We ran r2SCAN+U on CdZn3Ni4Pd2Pt2O16 (C2, #5) and found that its formation energy is -1.15 eV/atom.